With optB88-vdW, we obtain for the (111) surface of TiRh3 [Pm-3m] (6.6 Å film) a density of states within about 0.2 eV of the Fermi energy of 1.258 states/eV per atom.